First-principles data

At the harmonic transition-state theory on rev-vdW-DF2 level, the elementary step CNC(CH3)NC* + * → CH3CNC* + CN* on Ru(0001) (remark: this method missed its lab check on barriers) shows a log10(k_1/s⁻¹), forward step, T = 200 °C of -1.8, a log10(k_1/s⁻¹), forward step, T = 300 °C of 0.6, a log10(k_1/s⁻¹), forward step, T = 400 °C of 2.4 and a log10 of the reverse reaction rate per site in s⁻¹ at unit coverages and 300 °C of 4.0.
According to harmonic transition-state theory on rev-vdW-DF2, the reaction HCl* → Cl* + H* on Si-terminated CoSi2(111) precovered with 5.4 SiCl per nm² (1.12 nm² cell) (remark: this method missed its lab check on clean surfaces' barriers) has a log10(k_1/s⁻¹), forward step, T = 200 °C of 10.4, a log10(k_1/s⁻¹), forward step, T = 300 °C of 10.7, a log10(k_1/s⁻¹), forward step, T = 400 °C of 11.0, a log10 of the reverse reaction rate per site in s⁻¹ at unit coverages and 300 °C of 6.7 and a log10(s_r) at 300 °C, with s_r the reactive sticking coefficient without blocking by the layer of -1.0.
According to harmonic transition-state theory on rev-vdW-DF2, the reaction HN(CH3)2* → N(CH3)2* + H* on Si-terminated NbSi2(10-12) (remark: this method missed its lab check on barriers) has a log10(k_1/s⁻¹), forward step, T = 200 °C of 5.5, a log10(k_1/s⁻¹), forward step, T = 300 °C of 6.8, a log10(k_1/s⁻¹), forward step, T = 400 °C of 7.7, a log10 of the reverse reaction rate per site in s⁻¹ at unit coverages and 300 °C of 1.2 and a log10 of the reaction probability per incident gas molecule at 300 °C of -0.6.
At the harmonic transition-state theory on r2SCAN+rVV10//rev-vdW-DF2 level, the ring-opening step cyclo[C(CH2CH3)(O)CCCHCH]* -> CH3CH2C(C)(O)CHCHC* on the Rh(211) surface (remark: the same calculation in rev-vdW-DF2 missed its lab check on barriers; the slab's lower magnetic state isn't used) shows a log10(k_1/s⁻¹), forward step, T = 200 °C of 8.3, a log10(k_1/s⁻¹), forward step, T = 300 °C of 9.1, a log10(k_1/s⁻¹), forward step, T = 400 °C of 9.7 and a log₁₀ of the backward rate constant k_b (s⁻¹) at 300 °C of 2.9.
According to harmonic transition-state theory on r2SCAN+rVV10//rev-vdW-DF2, the step in which adsorbed C2H5 and adsorbed O react to give adsorbed C2H4 and adsorbed OH on Co(0001) (remark: the same calculation in rev-vdW-DF2 missed its lab check on barriers) has a log10(k_f/s⁻¹) at 200 °C, per site at unit coverages of 4.4, a log10(k_f/s⁻¹) at 300 °C, per site at unit coverages of 5.9, a log10(k_f/s⁻¹) at 400 °C, per site at unit coverages of 7.0 and a log10 of the reverse reaction rate per site in s⁻¹ at unit coverages and 300 °C of 4.6.
At the harmonic transition-state theory on r2SCAN+rVV10//rev-vdW-DF2 level, the loss of one Cl from adsorbed cyclopentadienyltitanium trichloride to AlCl2* producing CpTiCl2* and AlCl3* on Al-terminated γ-TiAl(110) (remark: the same calculation in rev-vdW-DF2 missed its lab check on barriers; the energy of spin polarization is rev-vdW-DF2's; the program warned about an electronic state; the saddle is only one stage's, and another may be higher; a lower minimum lies just before the saddle; DFT didn't follow the whole path; the slab's lower magnetic state isn't used) shows a log10(k_f/s⁻¹) at 200 °C, per site at unit coverages of 10.7, a log10(k_f/s⁻¹) at 300 °C, per site at unit coverages of 11.0 and a log10(k_f/s⁻¹) at 400 °C, per site at unit coverages of 11.1.
At the harmonic transition-state theory on rev-vdW-DF2 level, the reaction MoCl4* + B* → MoCl3* + BCl* on Mo(110) precovered with 23.2 B per nm² (1.12 nm² cell) (remark: this method missed its lab check on clean surfaces' barriers; an adsorbed state may be short-lived; the barrier may be too high, as the path starts above the reactants' lowest state; may be too fast, as any rise to the separated fragments isn't counted) shows a log10(k_f/s⁻¹) at 200 °C, per site at unit coverages of 3.1, a log10(k_f/s⁻¹) at 300 °C, per site at unit coverages of 4.9 and a log10(k_f/s⁻¹) at 400 °C, per site at unit coverages of 6.2.
At the harmonic transition-state theory on r2SCAN+rVV10//rev-vdW-DF2 level, the SiH2N(CH3)2* → N(CH3)2* + SiH2* reaction on nickel-terminated δ-Ni2Si(100) (axes b < a < c) (remark: the same calculation in rev-vdW-DF2 missed its lab check on barriers) shows a log10(k_1/s⁻¹), forward step, T = 200 °C of -1.6, a log10(k_1/s⁻¹), forward step, T = 300 °C of 0.9, a log10(k_1/s⁻¹), forward step, T = 400 °C of 2.6 and a log10 of the reverse reaction rate per site in s⁻¹ at unit coverages and 300 °C of 6.7.
At the harmonic transition-state theory on optB88-vdW//rev-vdW-DF2 level, SiCl2N(C(CH3)(NCH(CH3)2))(CH(CH3)2)* decomposition to SiCl2* and iPr-amd* on NiSi(111) with Ni/Si termination (iPr-amd: N,N'-diisopropylacetamidinate) (remark: the same calculation in rev-vdW-DF2 missed its lab check on barriers) shows a log10(k_1/s⁻¹), forward step, T = 200 °C of 2.1, a log10(k_1/s⁻¹), forward step, T = 300 °C of 4.0, a log10(k_1/s⁻¹), forward step, T = 400 °C of 5.2 and a log10 of the reverse reaction rate per site in s⁻¹ at unit coverages and 300 °C of -1.7.
At the harmonic transition-state theory on optB88-vdW//rev-vdW-DF2 level, the elementary step WOCl3* + * → WCl3* + O* on W(110) (remark: the same calculation in rev-vdW-DF2 missed its lab check on barriers; the saddle has no imaginary mode on a rigid slab; further bonds break past the saddle) shows a log10(k_1/s⁻¹), forward step, T = 200 °C of 6.1, a log10(k_1/s⁻¹), forward step, T = 300 °C of 7.2, a log10(k_1/s⁻¹), forward step, T = 400 °C of 8.1 and a log10 of the reverse reaction rate per site in s⁻¹ at unit coverages and 300 °C of 4.1.
At the harmonic transition-state theory on r2SCAN+rVV10//rev-vdW-DF2 level, the reaction Ti(CH3CH(CH3)O)(NH)* → Ti(CH3CH(CH3)O)N* + H* on N/Ti-terminated TiN(100) (remark: the same calculation in rev-vdW-DF2 missed its lab check on barriers; the barrier may be too low, as DFT didn't follow the whole path) shows a log10(k_1/s⁻¹), forward step, T = 200 °C of 3.2, a log10(k_1/s⁻¹), forward step, T = 300 °C of 4.8, a log10(k_1/s⁻¹), forward step, T = 400 °C of 6.0 and a log10 of the reverse reaction rate per site in s⁻¹ at unit coverages and 300 °C of 11.8.
According to harmonic transition-state theory on rev-vdW-DF2, the reaction CH3CH* → CH3* + CH* on Al/Co-terminated CoAl(110) (remark: this method missed its lab check on barriers) has a log10(k_1/s⁻¹), forward step, T = 200 °C of -0.1, a log10(k_1/s⁻¹), forward step, T = 300 °C of 2.1, a log10(k_1/s⁻¹), forward step, T = 400 °C of 3.7 and a log10 of the reverse reaction rate per site in s⁻¹ at unit coverages and 300 °C of 0.5.
According to harmonic transition-state theory on optB88-vdW//rev-vdW-DF2, N–O bond scission of NO* to N* + O* over the Al/Ni termination of NiAl(110) (remark: the same calculation in rev-vdW-DF2 missed its lab check on barriers) has a log10(k_1/s⁻¹), forward step, T = 200 °C of 10.9, a log10(k_1/s⁻¹), forward step, T = 300 °C of 11.2, a log10(k_1/s⁻¹), forward step, T = 400 °C of 11.5 and a log10 of the reverse reaction rate per site in s⁻¹ at unit coverages and 300 °C of -11.8.
According to harmonic transition-state theory on RPBE//rev-vdW-DF2, the reaction Rh(Me-amd)(CO)2* + H* → Rh(CO)2* + HMe-amd* on Al/Rh-terminated RhAl(110) (HMe-amd: N,N'-dimethylacetamidine, Me-amd: N,N'-dimethylacetamidinate) (remark: the saddle is only one stage's, and another may be higher; DFT didn't follow the whole path) has a log10(k_f/s⁻¹) at 200 °C, per site at unit coverages of 2.7, a log10(k_f/s⁻¹) at 300 °C, per site at unit coverages of 4.7, a log10(k_f/s⁻¹) at 400 °C, per site at unit coverages of 6.1 and a log10 of the reverse reaction rate per site in s⁻¹ at unit coverages and 300 °C of 6.6.
According to harmonic transition-state theory on optB88-vdW//rev-vdW-DF2, the splitting of SiCl2CH3* into CH3* and SiCl2* on the C54-TiSi2(111) surface with silicon as the outermost layer (remark: the same calculation in rev-vdW-DF2 missed its lab check on barriers) has a log10(k_1/s⁻¹), forward step, T = 200 °C of 2.9, a log10(k_1/s⁻¹), forward step, T = 300 °C of 4.6, a log10(k_1/s⁻¹), forward step, T = 400 °C of 5.8 and a log10 of the reverse reaction rate per site in s⁻¹ at unit coverages and 300 °C of 7.9.
According to harmonic transition-state theory on optB88-vdW//rev-vdW-DF2, the reaction cyclo[CH(Si)CHCHCHCH]* → (Cp)* + Si* on Si-terminated ZrSi2(021) (axes c < a < b) (remark: the same calculation in rev-vdW-DF2 missed its lab check on barriers; the saddle has no imaginary mode on a rigid slab) has a log10(k_1/s⁻¹), forward step, T = 200 °C of 8.7, a log10(k_1/s⁻¹), forward step, T = 300 °C of 9.3, a log10(k_1/s⁻¹), forward step, T = 400 °C of 9.7 and a log10 of the reverse reaction rate per site in s⁻¹ at unit coverages and 300 °C of 7.7.
According to harmonic transition-state theory on RPBE//rev-vdW-DF2, the reaction CH2NCH2* → CH2N* + CH2* on Si-terminated PtSi(011) (axes b < a < c) has a log10(k_1/s⁻¹), forward step, T = 200 °C of 5.0, a log10(k_1/s⁻¹), forward step, T = 300 °C of 6.5, a log10(k_1/s⁻¹), forward step, T = 400 °C of 7.6 and a log10 of the reverse reaction rate per site in s⁻¹ at unit coverages and 300 °C of 5.2.
At the harmonic transition-state theory on RPBE//rev-vdW-DF2 level, the reaction Al(CH3)ClI* → Al(CH3)I* + Cl* on Al-terminated Al3Ti(110) shows a log10(k_1/s⁻¹), forward step, T = 200 °C of 10.8, a log10(k_1/s⁻¹), forward step, T = 300 °C of 11.2, a log10(k_1/s⁻¹), forward step, T = 400 °C of 11.4, a log10 of the reverse reaction rate per site in s⁻¹ at unit coverages and 300 °C of 12.0 and a log10 of the reaction probability per incident gas molecule at 300 °C of 0.0.
At the harmonic transition-state theory on r2SCAN+rVV10//rev-vdW-DF2 level, the reaction CH3CNCH3* + O* → CH3NCCH2* + OH* on Cu(111) (remark: the same calculation in rev-vdW-DF2 missed its lab check on barriers) shows a log10(k_f/s⁻¹) at 200 °C, per site at unit coverages of 5.8, a log10(k_f/s⁻¹) at 300 °C, per site at unit coverages of 6.8, a log10(k_f/s⁻¹) at 400 °C, per site at unit coverages of 7.5 and a log10 of the reverse reaction rate per site in s⁻¹ at unit coverages and 300 °C of 8.4.
According to harmonic transition-state theory on rev-vdW-DF2, the decomposition of surface-bound SiCl3OH to surface-bound SiCl3 and OH on silicon-terminated tetragonal WSi2(112) (remark: this method missed its lab check on barriers; the saddle is mainly another motion than the bond's breaking) has a log10(k_1/s⁻¹), forward step, T = 200 °C of 5.4, a log10(k_1/s⁻¹), forward step, T = 300 °C of 6.5, a log10(k_1/s⁻¹), forward step, T = 400 °C of 7.4, a log10 of the reverse reaction rate per site in s⁻¹ at unit coverages and 300 °C of -3.1 and a log10 of the reaction probability per incident gas molecule at 300 °C of -6.0.
At the harmonic transition-state theory on RPBE//rev-vdW-DF2 level, the elementary step Ir(CH2CHCH2)3* + * → Ir(CH2CHCH2)2* + CH2CHCH2* on Ir(111) (remark: only an estimate, as no saddle converged; the reactant is unbound in this method, so this means little) shows a log10(k_1/s⁻¹), forward step, T = 200 °C of 2.6, a log10(k_1/s⁻¹), forward step, T = 300 °C of 4.4 and a log10(k_1/s⁻¹), forward step, T = 400 °C of 5.6.
At the harmonic transition-state theory on rev-vdW-DF2 level, the reaction CH3NH2* → CH2NH2* + H* on Si-terminated MnP-type RhSi(011) (axes b < a < c) (remark: this method missed its lab check on barriers) shows a log10(k_1/s⁻¹), forward step, T = 200 °C of -1.9, a log10(k_1/s⁻¹), forward step, T = 300 °C of 0.5, a log10(k_1/s⁻¹), forward step, T = 400 °C of 2.2, a log10 of the reverse reaction rate per site in s⁻¹ at unit coverages and 300 °C of 5.2 and a log10 of the reaction probability per incident gas molecule at 300 °C of -4.2.
At the harmonic transition-state theory on optB88-vdW//rev-vdW-DF2 level, the reaction TaF5* + H* → TaF4* + HF* on Al-terminated Al3Ta(110) (remark: the same calculation in rev-vdW-DF2 missed its lab check on barriers; the saddle has no imaginary mode on a rigid slab) shows a log10(k_f/s⁻¹) at 200 °C, per site at unit coverages of -5.9, a log10(k_f/s⁻¹) at 300 °C, per site at unit coverages of -2.7, a log10(k_f/s⁻¹) at 400 °C, per site at unit coverages of -0.4 and a log10 of the reverse reaction rate per site in s⁻¹ at unit coverages and 300 °C of 7.0.
At the harmonic transition-state theory on rev-vdW-DF2 level, the reaction Ta(Cp)* → Ta(cyclo[CCHCHCHCH])* + H* on N-terminated ε-TaN(10-11) (remark: this method missed its lab check on barriers) shows a log10(k_1/s⁻¹), forward step, T = 200 °C of 7.0, a log10(k_1/s⁻¹), forward step, T = 300 °C of 8.0, a log10(k_1/s⁻¹), forward step, T = 400 °C of 8.7 and a log10 of the reverse reaction rate per site in s⁻¹ at unit coverages and 300 °C of 4.2.